DFT results

PbCdTe2 in R-3m, +1.5% biaxial strain in the (0001) plane, other dimensions held | r2SCAN+rVV10 (remark: doubtful) | DOS near E_F (about ±0.2 eV): 0.042 states/eV per atom
TiBa3O5 in I4/mcm, under 8 GPa pressure | DFT (PBEsol) | m_e*: 1.23 m_0
FeMnB8 in C2/m | PET-OMat-S (machine-learned potential) | compression modulus: 265 GPa
Zn5CdS6 in P3m1, (0001)-plane biaxial strain: +1% | DFT (PBE) | (0001) out-of-plane strain: -0.602 %
ferroelectric orthorhombic hafnium dioxide | MACE-MPA-0 (machine-learned potential) | ΔH_f: -3.7 eV atom⁻¹; vs measured: HfO2 (phase not stated): formation enthalpy -271 kcal/mol, or -3.92 eV/atom (298 K)
ZrSi5N8 in Pm, on the lattice of GeSi5N8 | DFT (PBE) | m_e*: 1.08 m_0
Tl2CO3 in C2/m, +4.5% biaxial strain in the (010) plane | HSE06@PBE | calculated E_g^dir: 3.572 eV
Ta2LiRbO6 in R32, under 10 GPa pressure | GLLB-SC | calculated E_g^dir: 4.876 eV